Simulation summary

[DD-PBE0 on HSE06 geometries] AlN, yttrium–boron defect pair (Y_Al–B_Al), charge +1, spin 1/2, about Cs symmetry, nucleus: Al with 4 N at 1.87 to 1.94 Å, 1.94 Å from the atom with the most spin: quadrupole coupling eQVzz/h of ²⁷Al = 6.69 MHz, net spin on the atom (in its Voronoi cell) = 0.001 electrons
[r2SCAN on HSE06 geometries] θ-Al2O3, hydrogen–gallium defect pair (H_i–Ga_Al), charge 0, spin 1/2, on the Al site with 4 O at a mean 1.77 Å, about C1 symmetry, nucleus: Al with 6 O at 1.82 to 2.02 Å, 4.32 Å from the atom with the most spin (remark: this charge is never the stable one): quadrupole coupling eQVzz/h of ²⁷Al = -5.04 MHz, net spin on the atom (in its Voronoi cell) = 0.005 electrons